| formula | symmetry | case | theory | remark | result |
|---|---|---|---|---|---|
| monoclinic Cd2Zn2SeS3 | C2, no. 5 | - | strained cells' stresses (r2SCAN+rVV10) | - | longitudinal modulus, as AMSET was given it 100 GPa |
| orthorhombic ordered Mg0.75Cd0.25S | Pmn21, no. 31 | - | r²SCAN | - | net magnetic moment 0.0 μB/atom |
| monoclinic Ti8C2N3 | C2/m, no. 12 | (111) face | r²SCAN | - | surface energy 2.3 J/m2 |
| Sr2Hf3O8 | P-1 | - | HSE06 | - | volume 14 Å³/atom |
| rhombohedral Cr2Sb2O11 | R32, no. 155 | - | HSE06+D3 | with a line 85% as strong at 986 cm⁻¹ | frequency of the strongest Raman line in HSE06 327 cm⁻¹ |
| tetragonal CdAs2 | I4122, no. 98 | temperature: 300 | HSE06 | - | lattice thermal conductivity along c at 300 K by the Boltzmann equation in HSE06 4.96 W/(m K) |
| triclinic Fe2GeO5 | P-1, no. 2 | - | derived from displacements and Berry phases for the dielectric response (r2SCAN+U) | - | lowest polar vibration 128 cm⁻¹ |
| Sm3Mg4Ga4 | Immm | - | r²SCAN | - | density 5.57 g/cm³; energy above competing phases 12 meV/atom; states at Fermi level 0.28 per eV per atom |
| tetragonal Hf2Zn3 | I4/mmm, no. 139 | - | r²SCAN | - | phonon-limited resistivity at 300 K along the best direction in r2SCAN 19.51 μΩ cm; ratio of the highest to the lowest resistivity by direction in r2SCAN 2.72; phonon-limited resistivity at 77 K by Ziman's formula in r2SCAN 4.81 μΩ cm; rise of the phonon-limited resistivity with temperature at 300 K 0.348 % per K; Drude lifetime of the electrons at 300 K in r2SCAN 8.7 fs; plasma energy in r2SCAN 4.77 eV |
| tetragonal NiZnAl4 | I41/amd, no. 141 | - | isotropic Eliashberg theory in r2SCAN | - | superconducting temperature by isotropic Eliashberg theory in r2SCAN, with any correction for spin-orbit coupling 0.0 K |
| tetragonal Ti4ZnBi2 | I4/mcm, no. 140 | - | r²SCAN | - | net magnetic moment 0.7 μB/atom |
| rhombohedral MgHg2Cd2Te5 | R3m, no. 160 | gap: HSE06, wavelength: 589, thickness: 30 | r2SCAN+rVV10 | - | theoretical Kane energy of the transition across the least direct gap 6.70 eV |
| X2-Sc2SiO5 | C2/c, no. 15 | - | r2SCAN+rVV10 | - | bulk modulus 121 GPa |
| orthorhombic Sr2Zn5Al5 | Pmmm, no. 47 | - | r²SCAN | - | shear modulus 40 GPa; Young's modulus 100 GPa |
| tetragonal YAgTe2 | P-421m, no. 113 | - | PBEsol, with HSE06's band energies | - | weighted electron mobility, the mobility times the density-of-states mass to the power 3/2 48 cm²/(V s); weighted hole mobility, the mobility times the density-of-states mass to the power 3/2 31 cm²/(V s); hole mobility in the basal plane, where the crystal is tetragonal, trigonal or hexagonal 120 cm²/(V s); electron mobility along c, where the crystal is tetragonal, trigonal or hexagonal 120 cm²/(V s); ambipolar mobility 91 cm²/(V s) |
| tetragonal ordered AlSb0.5P0.5 | I-42d, no. 122 | - | AMSET without the carriers' screening of phonons (r2SCAN's bands fitted to HSE06's, with spin-orbit coupling) | - | share of polar phonons in the pure crystal's scattering of holes at 900 K 83 %; ratio of the best axis's peak power factor with holes at 900 K by AMSET to the worst axis's at that doping 1.3; peak power factor with holes at 900 K by AMSET along the best axis 46.1 μW/(cm K²); conductivity with 10¹⁹ holes per cm³ at 900 K by AMSET 33 S/cm; mobility with 10¹⁹ holes per cm³ at 900 K by AMSET 20 cm²/(V s) |